First-principles data

Q: What does PBE give for Sc2InAlN4 in P2/m (+1.5% uniaxial strain along [001])?
A: The longest distance from Sc to its first shell of neighbours is 2.340 Å and the mean transverse strain is -0.331 %.

Q: What does PBE give for AlSc5N6 in C2/m (ε_[100] = +0.5%, uniaxial)?
A: The longest distance from Sc to its first shell of neighbours is 2.317 Å and the mean transverse strain is -0.107 %.